{"compound": "LiI", "space_group": "#186", "method": "PET-OMAD-S (machine-learned potential)", "VRH shear modulus G [GPa]": 3.58, "VRH-averaged elastic modulus E [GPa]": 9.91, "stiffness matrix element C11 [GPa]": 18.99, "stiffness matrix element C12 [GPa]": 12.58, "stiffness matrix element C13 [GPa]": 11.40, "stiffness matrix element C33 [GPa]": 21.30, "expt.": "LiI (NaCl structure, Fm-3m): Young's modulus = 27.45 GPa (polycrystal, 298 K, Voigt-Reuss-Hill average of single-crystal constants, from single-crystal elastic constants); LiI (rock salt, Fm-3m): shear modulus = 10.89 GPa (single crystal, 295 K, Hill average of single-crystal constants, ultrasonic pulse)"}
{"compound": "MoP", "space_group": "#109", "system": "lattice fixed to that of TaP", "method": "GGA-PBE", "lowest ω_opt(Γ) (< 0 if imaginary) [cm⁻¹]": 128.9}